Simulation summary

the reaction CH2CCHC* + O* → CHCCHC* + OH* on Rh(111) by optB88-vdW//rev-vdW-DF2 (remark: not checked against measurements) => reaction energy relative to isolated adsorbed species, without coadsorbate interactions 0.38 eV
amorphous In-Zn oxide (In:Zn = 5:1), In atom (bonded to 6 O; 2.54 Å from the defect) (the lower in coupling of 2 such) at interstitial H (charge +1; as a hydroxyl; nearest metals Zn at 2.2 Å, In at 2.5 Å, In at 2.5 Å, Zn at 2.7 Å and In at 2.8 Å) by LAK on r2SCAN geometries (remark: such values missed their lab check, which had only other elements; a learned potential made the glass; the sign means little, as η is near 1) => ¹¹⁵In NQCC (C_Q) 117 MHz
Pca2₁ ZrO2 with 6.25% Ga on cation sites and 3.12% F on anion sites, stress-free, one quasi-random Zr30Ga2O62F2 cell, single domain, axis 1 the long one and 3 along the polarization as counted from fluorite by DFT (LDA) (remark: not checked against measurements) => piezoelectric stress coefficient e33 -1.81 C m⁻², piezoelectric stress coefficient e31 -1.59 C m⁻², piezoelectric stress coefficient e32 -1.78 C m⁻², piezoelectric stress coefficient e15 -0.38 C m⁻², piezoelectric stress coefficient e24 0.83 C m⁻²
Si-I, substitutional O, neutral, O relaxed off the site, like an interstitial beside a vacancy, 1e20 defects/cm³ by HSE06 (partly with r2SCAN force constants) + T-matrix and Boltzmann transport (remark: the same calculation in r2SCAN missed its lab check; from a small supercell, whose images affect the defect strongly) => average phonon-defect scattering rate at 1 THz due to the mass difference only 0.0047 ns⁻¹, average phonon-defect scattering rate at 1.5 THz due to the mass difference only 0.025 ns⁻¹, average phonon-defect scattering rate at 2 THz due to the mass difference only 0.083 ns⁻¹, average phonon-defect scattering rate at 3 THz due to the mass difference only 0.57 ns⁻¹, average phonon-defect scattering rate at 4 THz due to the mass difference only 3.6 ns⁻¹, average phonon-defect scattering rate at 6 THz due to the mass difference only 12 ns⁻¹
polar orthorhombic HfO2 (space group Pca21), C-F pair (C_O–F_O), in its lowest form at each charge by DD-r2SCAN (remark: not checked against measurements) => (-1/-3) CTL above the VBM 6.24 eV, pressure coefficient of ε(-1/-3) − EV 17 meV/GPa, pressure coefficient of the energy separation from the (-1/-3) level up to the CBM -6 meV/GPa
amorphous oxide with a metal composition of In:Ga:Zn = 1:3:2, O atom (bonded to 1 In and 3 Zn; 3.01 Å from the defect) at an O vacancy holding two H (charge 0; as two H on metals; the missing O was bonded to 2 Ga and 1 Zn; nearest metals Ga at 1.7 Å, Zn at 2.0 Å, Ga at 2.0 Å, Ga at 3.1 Å and In at 3.4 Å) by DFT-r2SCAN (remark: such values missed their lab check; a learned potential made the glass) => nuclear quadrupole coupling constant C_Q of ¹⁷O 2.28 MHz, quadrupolar asymmetry parameter ηQ 0.42
RuCl2(CO)3* dissociation into RuCl2(CO)2* and CO* on Ru(0001) by harmonic transition-state theory on RPBE//rev-vdW-DF2 (remark: it probably has a faster way to split; further bonds break past the saddle) => base-10 logarithm of the forward reaction rate constant in s⁻¹ at 200 °C 10.6, base-10 logarithm of the forward reaction rate constant in s⁻¹ at 300 °C 10.9, base-10 logarithm of the forward reaction rate constant in s⁻¹ at 400 °C 11.2, 300 °C reverse rate constant per site at unit coverages, log10(k/s⁻¹) 5.6, log10 of the reactive sticking probability at 300 °C 0.0
clean (110) surface of RuAl, C atom (bonded to H and 2 C, and to 2 Ru of the surface; one of 2 alike) of intact adsorbed CoCp2, coverage 1.00 per nm² by r2SCAN+rVV10 (remark: partly dissociated, with a bond stretched by over 18%; at best metastable, as a reacted form is lower) => d_C-H 1.21 Å, d_min(C–C) 1.47 Å, largest bonded C–C distance 1.49 Å, shortest C–Ru bond length to the surface 2.10 Å, max. C-Ru bond length (adsorbate-substrate) 2.34 Å, vertical position with respect to the top non-H surface atom prior to adsorption 1.8 Å
layered hexagonal Al0.67Sc0.33N doped with 12.5 cat% In, held flat, stress-free, one quasi-random Al26Sc16In6N48 cell by DFT-r2SCAN (remark: not checked against measurements) => lattice constant a 3.488 Å, cell length c 4.389 Å
amorphous In-Zn-O with In:Zn = 1:5, Zn atom (bonded to 4 O; 2.71 Å from the defect) at interstitial H (charge -1; as a hydroxyl; nearest metals Zn at 2.4 Å, Zn at 2.5 Å, In at 2.6 Å, Zn at 2.7 Å and In at 2.9 Å) by HSE06 on r2SCAN geometries (remark: such values missed their lab check; a learned potential made the glass; it may ionize in a larger cell; metals trap two of the electrons, and in HSE06 such forms are almost never as stable as charge +1) => zinc-67 quadrupolar coupling C_Q 28.6 MHz
gaseous ZrF4(PMe3), name: tetrafluoro(trimethylphosphine)zirconium by PBE0-D3(BJ)//ωB97X-D3(BJ) (remark: not checked against measurements; the ion is at best metastable) => anion vertical detachment energy 0.92 eV
isolated neutral Cu–I atom pair, lowest electronic state found, relative to the separate atoms by scalar-relativistic ωB97M-V (remark: not checked against measurements) => two-body interaction energy at 0.7 Å separation 719.4 eV, two-body interaction energy at 0.8 Å separation 437.0 eV, two-body interaction energy at 0.9 Å separation 263.9 eV, two-body interaction energy at 1 Å separation 159.9 eV, two-body interaction energy at 1.1 Å separation 98.27 eV, two-body interaction energy at 1.2 Å separation 61.13 eV
aqueous-phase reaction of two molecules of HF with the low-k SiCOH model cluster Si(OH)3–CH3 that breaks the Si–C bond, 3 further explicit waters, etchant at 1 mol/L, its parts already together, associative path by LC-ωPBE-D3(BJ)/SMD//B3LYP-D4 (remark: this method missed its lab check; the change with temperature is unreliable) => log10 of the per-bond transition state theory rate in s⁻¹ at 80 °C with 1 M preformed etchant complex -14.0
Si on the Ni site at the (101) twin boundary in MnP-type NiSi, 1.98 solute atoms per nm² by DFT-r2SCAN (remark: a lower structure may exist) => shortest Si–Ni interatomic distance 2.29 Å, minimum Si-Si distance 2.40 Å, Bader charge of the Si solute 0.14 e, additional expansion perpendicular to the boundary plane vs. the clean boundary 0.06 Å
InP (space group F-43m), As on P's site at the In core of the 90° Shockley partial, Burgers vector 1/6⟨112⟩, line along ⟨110⟩, glide plane (111), core structure: glide set, with the double-period reconstruction, one defect per 16.7 Å of line by HSE06 on r2SCAN geometries (remark: not checked against measurements) => stable q (core site, EF 64% of the way from VBM to CBM) 0.00 e, stable q (bulk site, EF 64% of the way from VBM to CBM) 0.00 e
gas-phase reaction Hf(OMe)4(NH3) → Hf(OMe)4 + NH3 by a collision-limit estimate on CCSD(T)//PBE0-D3(BJ) (remark: not checked against measurements) => log10(k∞,max/s⁻¹) at 200 °C 10.1, log10(k∞,max/s⁻¹) at 300 °C 11.2, log10(k∞,max/s⁻¹) at 400 °C 11.9
wurtzite AlN (space group P63mc), Zr-vacancy pair (Zr_Al–Va_Al), in its lowest form at each charge by DD-r2SCAN (remark: not checked against measurements) => (0/-1) CTL above the VBM 2.57 eV, pressure coefficient of ε(0/-1) − EV 0 meV/GPa, pressure coefficient of the energy separation from the (0/-1) level up to the CBM 44 meV/GPa
interstitial fluorine in amorphous indium zinc oxide (In:Zn = 2:1), at a site where it rests at charge -1 as a fluoride ion, with F bonded to Zn at 2.04 Å, In at 2.25 Å, Zn at 2.26 Å, Fermi level at the conduction band minimum, against ½F2 by HSE06 (relaxed in HSE06) (remark: a learned potential made the glass; not checked against measurements; one site in one model) => energy required to form the defect in charge state -1 -2.76 eV
thermal ALD of Mo on Mo(321) using Mo(C6H6)2 and HCOOH, doses: 10 Pa for 2 s then 100 Pa for 10 s, with 5 s purges by a mean-field microkinetic model on optB88-vdW//rev-vdW-DF2 (worse than guessing on published processes) (remark: this model missed its lab check; every site acts as a step edge in the model; the precursor already loosens a ligand as it lands; the model has no sink for the precursor's carbon, so any that stays limits growth; no sign that the precursor is stable; saturation is unsure, as dense layers rebuild the surface) => upper temperature limit of the ALD window (scanned from 50 to 400 °C) 400 °C
zinc in place of an tantalum atom in amorphous Ta50Si20N30, mean over sites by RPBE on r2SCAN geometries (remark: not checked against measurements; a learned potential made the glass; only 2 sites gave a value; sites were chosen for an easy hop of the host's atom) => activation barrier for a jump into an adjacent vacant Ta site 0.58 eV, vacancy-assisted diffusion activation energy measured from the Ta self-diffusion value (difference of migration barriers, less the binding to the vacancy) -1.44 eV
gas-phase release of a singly charged oxygen cation from TeOCl⁺ to form TeCl by ωB97M-V//ωB97X-D3(BJ) (remark: not checked against measurements) => reaction energy for dissociation at 0 K 8.04 eV
MFM capacitor at 0 V (ferroelectric: Pca21 Hf0.5Zr0.5O2 (111), both electrodes: Pt (111)), 6 cation planes thick, ordered alloy, fcc Pt strained to fit the film, abrupt single-domain model, polarization counted from cubic fluorite, polarized from bottom to top, with one O vacancy in the outermost layer at the bottom interface, one per 45 Å², neutral cell, planes counted from the interface that the polarization points away from by r2SCAN+rVV10 (remark: not checked against measurements; an electrode reconstructed) => cation ⟨q_Bader⟩ in cation layer 1 2.58 e, cation ⟨q_Bader⟩ in cation layer 2 2.67 e, cation ⟨q_Bader⟩ in cation layer 3 2.67 e, cation ⟨q_Bader⟩ in cation layer 4 2.67 e, cation ⟨q_Bader⟩ in cation layer 5 2.67 e, cation ⟨q_Bader⟩ in cation layer 6 2.58 e
gas-phase dissociative ionization e⁻ + HfF4(NCMe) → HfF3(NCMe)⁺ + F + 2 e⁻, NCMe: acetonitrile by B2GP-PLYP-D3(BJ)//ωB97X-D3(BJ) (remark: not checked against measurements) => thermochemical threshold at 0 K 12.39 eV
amorphous In2O3, In atom (bonded to 5 O at 2.08 to 2.26 Å), defect-free, quenched sample 2 by r2SCAN with semicore states (remark: such values missed their lab check, which had only other elements; a learned potential made the glass) => ¹¹⁵In NQCC (C_Q) -132 MHz
alpha-Al2O3 (space group R-3c), vacancy of O next to interstitial H, charge -1, C1 symmetry, local vibrational mode: the highest of 3, mainly a stretch of Al-H by HSE06 at r2SCAN's lattice (remark: rough, as the stretch pulls hard on its neighbours) => harmonic frequency 2236 1/cm
complex formation in aqueous solution according to [Cu(H2O)4]⁺ + C4H13N3 ⇄ [Cu(C4H13N3)(H2O)]⁺ + 3 H2O, ligand, in any protonation state: diethylenetriamine by ωB97M-V/SMD//B3LYP-D4 with no outer waters (remark: this method missed its lab check; the method's mean absolute error on like measurements is 8.1 log units) => log K for binding at 25 °C 16.6, ΔG° of reaction at 25 °C -94.5 kJ mol⁻¹
gas-phase reaction Co(SiH3)(CO)4 → Co(CO)4 + SiH3 by ωB97M(2)//PBE0-D3(BJ) (remark: not checked against measurements; far from the other functionals) => bond dissociation enthalpy, ΔH_298 334.2 kJ mol⁻¹
bare CoSi2(111), ending in a Si-Co-Si trilayer, reaction MoO2Cl2 → MoOCl2* + O*, 1.10 nm² cell by r2SCAN+rVV10 (remark: other bonds change too) => net Bader charge of the reacting Mo atom at the TS 1.20 e, net Bader charge of the reacting O atom at the TS -1.41 e
gaseous AuMe(CNMe)⁺, doublet, cation of: methyl(methyl isocyanide)gold by ωB97X-D3(BJ) => zero-point vibrational energy 2.212 eV
clean (111) facet of Cu, reaction HfCp(NMe2)3 → Hf(C5H5)(NMe2)2* + NMe2* (HfCp(NMe2)3 = (cyclopentadienyl)tris(dimethylamido)hafnium), 0.88 nm² cell by r2SCAN+rVV10 (remark: crowded by its periodic images) => Hf–N separation at the saddle point for the bond that breaks 3.32 Å, lower bound for the imaginary normal-mode frequency of the first-order saddle point 87 1/cm
isolated neutral K–Pb atom pair, lowest electronic state found, the interaction energy over the bare nuclei's repulsion by scalar-relativistic r2SCAN (remark: not checked against measurements) => φ(r = 0.3 Å) 0.120, φ(r = 0.35 Å) 0.0942, φ(r = 0.4 Å) 0.0746, φ(r = 0.45 Å) 0.0596, φ(r = 0.5 Å) 0.0485, φ(r = 0.6 Å) 0.0333
Si–Si bond rupture on H₂O attack in aqueous medium (silicon represented by the cluster Si(OH)3–SiH3), 1 further explicit water, in pure water, associative path by r2SCAN-D4/SMD//B3LYP-D4 (remark: this method missed its lab check) => complexation free energy at 25 °C (reactant complex minus separated reactants) 6.0 kJ mol⁻¹, G(first intermediate, adduct) − G(separated reactants) at 25 °C 62.4 kJ mol⁻¹, Gibbs energy ΔG of the second TS (silicon–silicon bond cleavage and hydrogen transfer) relative to the separate reactants at 25 °C 107.4 kJ mol⁻¹, free energy of intermediate 2, with the bond cleaved and a new group on the centre, relative to the isolated reactants at 25 °C 90.4 kJ mol⁻¹, ΔG‡ of TS3 (step with 2 H transfers) with respect to the separated reactants at 25 °C 88.2 kJ mol⁻¹, relative free energy of the product complex (PC) at 25 °C, with the sum of the isolated reactants set to zero -95.1 kJ mol⁻¹